Simulation summary

Ru(0001)-(2×2) with 0.25 ML of O in hcp sites, surface Ru atom (bonded to H and 9 Ru; 1.2 Å below the adsorbate-free surface's top heavy atom; one of 2 alike) beside reacted SiH4 (split into SiH2 (on Ru) and 2 × H (on Ru)), coverage 0.99 per nm² / r2SCAN on r2SCAN+rVV10 geometries (remark: other products may be lower) / Bader charge of Ru (ground state) 0.04 e / Bader charge of Ru (with the core hole, counting its charge) -0.25 e
bare, unpassivated (110) RuAl, surface Ru atom (bonded to 6 Al and 4 Ru, and to S of the adsorbate; 0.1 Å above the adsorbate-free surface's top heavy atom) beside reacted MeSH (split into CH3S (on Ru) and H (on Ru)), coverage 1.00 per nm² / r2SCAN on r2SCAN+rVV10 geometries (remark: other products may be lower) / Bader charge of Ru (ground state) -1.48 e / Bader charge of Ru (with the core hole, counting its charge) -1.38 e